Simulation summary

| Formula | Space group | Functional | Volume [Å³/atom] |
|---|---|---|---|
| Ni2Ru3Rh | #6 | SevenNet-0 (machine-learned potential) | 13 |